Calculated properties

formula; symmetry; system; theory; remark; result; measured
γ′-GaSe; R-3m; sheet, 2 layers; TASK; -; E_vac − E_CBM 3.02 eV; GaSe (phase not stated): electron affinity = 3.35 eV
indium aluminum antimonide (In5Al2Sb7); P1, No. 1; Va_In^{×} defect (site 3 of 5), 42 atoms per supercell; r2SCAN meta-GGA; -; "mean outward displacement of first-shell atoms from the defect site -0.322 angstrom; largest displacement of a host atom 0.415 angstrom"; -
barium iron hydride (BaFe2H6); -; (10-11) surface slab, roughly 9 angstroms thick, using the ordered phase's crystallographic axes, outermost hydrogen atoms replaced by chlorine; r2SCAN meta-GGA; doubtful: the cells may differ in a second way, such as a distortion that only some of them made, so their differences needn't come from the stated change; "mean density of states in a window of roughly ±0.2 eV centred on E_F 0.192 states/eV per atom; spin polarization near the Fermi level -41.45 %; largest atomic spin magnetic moment 2.566 μB"; -
Co-Cu-Ga compound Co5CuGa4; P4/mmm, No. 123; (110) slab, 8.0 Å thick film; BEEF-vdW; -; magnetic moment 0.33 μ_B/atom; -
TiNb3C2P2; P3m1, No. 156; (11-20) slab, 4.9 Å thick film; DFT (PBEsol); -; surface energy γ 2.72 J/m2; -
YTaAl; P4/nmm; (100) surface, 8.1 Å film; vdW-DF; -; mean density of states in a window of roughly ±0.2 eV centred on E_F 1.050 states/eV per atom; -
Fe-Pt-Ni compound FePtNi; C2, No. 5; (100) slab, 8.5 Å thick film; HSE03; doubtful: it includes the strain energy of another functional's geometry; surface energy γ 1.72 J/m2; -
calcium platinum phosphide (CaPtP); P-6m2, No. 187; (11-20) slab, 4.0 Å thick film; r2SCAN meta-GGA; -; mean density of states in a window of roughly ±0.2 eV centred on E_F 0.729 states/eV per atom; -
Ti3SiO8; P2/m, No. 10; Va_Ti^{×} defect (site 1 of 2), 48 atoms per supercell; r2SCAN meta-GGA; -; "net spin magnetization integrated over the cell 3.922 μB; largest atomic spin magnetic moment 0.734 μB"; -
iridium aluminum boride (Ir6Al2B); -; (111) surface slab, roughly 9 angstroms thick, using the ordered phase's crystallographic axes, outermost aluminum atoms replaced by gallium; MS-PBEl; -; work function φ 5.31 eV; -
Pt7Ag4; C2/m; (001) surface, 6.7 Å film; DFT (PBEsol); -; mean density of states in a window of roughly ±0.2 eV centred on E_F 1.085 states/eV per atom; -
Ta2Si (ditantalum silicide); I4/mcm, No. 140; Be_Si defect, on 1 of 8 sublattice sites; HSE06 hybrid DFT; -; mean density of states in a window of roughly ±0.4 eV centred on E_F 0.417 states/eV per atom; -